Computed values

1. SiH2Cl adsorbed on the silicon-terminated (112) face of tetragonal MoSi2 already covered with 8.1 chlorine atoms per square nanometer, slab cell with a surface area of 1.24 nm²: optB88-vdW//rev-vdW-DF2 (remark: the same calculation in rev-vdW-DF2 missed its lab check on clean surfaces; the surface itself rearranges; the layer rearranges into a higher form than its reference, and a lower one may exist; an adsorbed state may be short-lived; the layer has a lower arrangement that the search missed; may include a further rebuilding of the surface) ΔΔE_ads vs. clean surface (positive = weaker binding) 1.23 eV